Simulation summary

crystal & space group & functional & theoretical density [g/cm^3] & average nearest-neighbor distance [Å] & lattice parameter a [Å] & ⟨dNN⟩ (Ni site, 6-fold coordination) [Å] \\
\hline
NiC & #225 & DFT-PBE & 6.976 & 2.034 & 4.068 & 2.034 \\